Simulation summary

When ZnGa2GeAs4 [I-42m] (carriers: both) is calculated with PBEsol, with HSE06's band energies, the hole momentum relaxation time is 130 fs, the magnitude of the Seebeck coefficient at a hole concentration of 10¹⁸ cm⁻³ in that model is 360 μV K⁻¹, the acoustic-phonon share of the inverse hole mobility 1/μh (nearest 5%) is 15 % and the hole density-of-states effective mass (HSE06 bands) is 0.39 m0. When 2H-silicon carbide (carriers: both) is calculated with PBEsol, with HSE06's band energies, the hole momentum relaxation time is 94 fs, the magnitude of the Seebeck coefficient at a hole concentration of 10¹⁸ cm⁻³ in that model is 520 μV K⁻¹, the acoustic-phonon share of the inverse hole mobility 1/μh (nearest 5%) is 50 %, the hole density-of-states effective mass (HSE06 bands) is 1.66 m0 and the ambipolar charge-carrier mobility (μ_amb) is 259 cm²/(V s). We ran PBEsol, with HSE06's band energies on tetragonal silver iodide (carriers: both) and found that its hole momentum relaxation time is 13 fs, its magnitude of the Seebeck coefficient at a hole concentration of 10¹⁸ cm⁻³ in that model is 400 μV K⁻¹, its acoustic-phonon share of the inverse hole mobility 1/μh (nearest 5%) is 0.00 %, its hole density-of-states effective mass (HSE06 bands) is 0.45 m0 and its ambipolar charge-carrier mobility (μ_amb) is 68 cm²/(V s).